First-principles data

Li4Ba3Bi4 (Immm) | r2SCAN+rVV10 | lithium electric field gradient (Vzz) 0.02 ×10²¹ V/m²
In2UMoO8 (Cmmm) | r2SCAN+U | average volume per atom 13 Å^3/atom
NbVCAs (P-3m1) | r2SCAN | average volume per atom 13 Å^3/atom
RuP3 (P-1) | r2SCAN | 24 component of the elastic stiffness tensor in Voigt notation -19.0 GPa | 25 component of the elastic stiffness tensor in Voigt notation -3.7 GPa | 26 component of the elastic stiffness tensor in Voigt notation 47.1 GPa | 34 component of the elastic stiffness tensor in Voigt notation -4.4 GPa | 35 component of the elastic stiffness tensor in Voigt notation 23.8 GPa | 36 component of the elastic stiffness tensor in Voigt notation 2.0 GPa